DFT results

Within optB86b-vdW, a neutral O vacancy (site 4 of 4) in WRu3O8 (Pmmm) (24-atom cell) (remark: doubtful: the cells may differ in a second way, such as a distortion that only some of them made, so their differences needn't come from the stated change) is found to have an electronic density of states near the Fermi level (within about 0.4 eV) of 0.790 states/eV per atom. Within PBE0+D4, Zn7HgS6Se2 (Cm) is found to have a computed maximum gap around the Fermi energy of 2.941 eV and a computed energy of the lowest unoccupied state relative to the highest occupied state of 2.941 eV. the NiCoHfSi2 (100) surface (I-4m2) (3.7-Å-thick slab) was studied in PBE (remark: doubtful: it includes the strain energy of another functional's geometry), where its surface energy σ equals 2.27 J/m2. Within PBEsol, Si substituting for Al (site 3 of 3) in GaAl3O6 (R3) (16.7% Si) is found to have a lattice parameter a of 4.855 Å, a lattice parameter c of 13.28 Å, an average distance from the impurity site to the 6 nearest atoms of 1.825 Å and a per-atom volume change ΔV/V0 of 2.167 %. The point defect Sb(Se)^{×} (next to 1 Bi and 5 Sb) in a sheet of BiSb3Se2Te4 (20-site supercell) was studied in LAK (remark: doubtful: the moment doesn't fit the electron count, so bands are partly filled on this k-mesh), where its net spin magnetic moment per cell equals 0.892 μ_B and its largest on-site spin moment equals 0.127 μ_B. Within PBE, the point defect F(i)^{×} in InSc4N5 (R-3m) (30-site supercell, all Δμ = 0 relative to the elemental phases) (remark: doubtful: it includes the strain energy of another functional's geometry) is found to have an E_f of 1.33 eV. Within PBE, the MoTi3N2 (100) surface (Imm2) (8.3-Å-thick slab) is found to have an electronic density of states near the Fermi level (within about 0.2 eV) of 0.766 states/eV per atom. Mn2TiCa2O8 (C2/m) was studied in PBEsol, where its magnetic moment equals 0.46 μB/atom. Within LDA, In2AlGaN4 (Pm) is found to have a transverse wave speed cT in a polycrystalline solid of 3.598 km s⁻¹ and a Debye temperature derived from elastic moduli of 512.4 K. A 2D form of ReMoS4 (C2/m) (1L) was studied in r2SCAN+D3(BJ)-ATM, where its computed band gap equals 0.00 eV. The point defect v(B)^{×} (site 1 of 3) in TiThB4 (Cmmm) (24-site supercell) was studied in r2SCAN+SOC, where its electronic density of states near the Fermi level (within about 0.4 eV) equals 0.357 states/eV per atom. CV2 (P-3m1) was studied in PBE, where its computed band gap equals 0.00 eV. In the lab, VC0.5 (alloy, orthorhombic, Pbcn) shows a band gap of 0 eV (a metal, no gap). Within PET-MAD-S 1.6+D3(BJ) (machine-learned potential), zinc blende gallium monophosphide is found to have an isotropic aggregate VP of 5.947 km s⁻¹, a transverse wave speed cT in a polycrystalline solid of 3.468 km s⁻¹ and a Debye temperature derived from elastic moduli of 422.4 K. In experiments on GaP (F-43m), the longitudinal speed of sound is 6.32 km/s (298 K), the transverse speed of sound is 3.75 km/s and the Debye temperature is 460 K (zincblende, 300 K). Within PBEsol, a (110)-oriented surface of MgV2O6 (magnesium metavanadate) (C2/m) (6.5-Å-thick slab) is found to have a valence band maximum below the vacuum level of 7.50 eV. W6C5 (C2/m) was studied in PBEsol, where its shortest interatomic contact equals 2.120 Å. Within LDA, the point defect v(Si)^{×} in MoSiC2 (P6_3mc) (32-site supercell) is found to have an electronic density of states near the Fermi level (within about 0.4 eV) of 0.390 states/eV per atom. the chalcopyrite CGSe (110) surface (4.0-Å-thick slab) was studied in PBE, where its computed Eg (direct) equals 1.830 eV. Experimentally, bulk CuGaSe2 (chalcopyrite, I-42d) has a band gap of 1.7 eV (298 K). Within PET-OMat-S (machine-learned potential), HgCdSTe (R3m) is found to have a bulk modulus B of 38 GPa. Within LDA, the (110) surface of ZrTiSi4 (F222) (4.3 Å film) (remark: doubtful) is found to have an electronic density of states near the Fermi level (within about 0.2 eV) of 0.466 states/eV per atom. Al7P4As3 (R3m) was studied in PBE, where its lattice parameter a equals 3.960 Å and its lattice parameter c equals 67.92 Å. The (100) surface of SrAg2Si2 (I4/mmm) (8.6 Å film) was studied in LDA, where its WF equals 4.15 eV. Within PBE, the (10-11) surface of rhombohedral Bi (R-3m) (7.4 Å film) is found to have a surface energy σ of 0.26 J/m2. Experiment gives Bi (phase not stated) a mean surface energy of 0.5 J/m² (513 K). Within PBEsol, Si substituting for B in CuBS2 (I-42d) (under +0.5% of biaxial strain in the (001) plane (on the ordered crystal's own axes), 25% Si) is found to have a lattice parameter a of 4.963 Å, a lattice parameter c of 9.457 Å, an average distance from the impurity site to the 4 nearest atoms of 2.189 Å and a per-atom volume change ΔV/V0 of 5.026 %. A neutral Sb-on-Te antisite (next to 3 Bi and 3 Sb) in a sheet of BiSbTe3 (20-atom cell, from the pure elements) was studied in PBEsol, where its E_f equals 1.12 eV.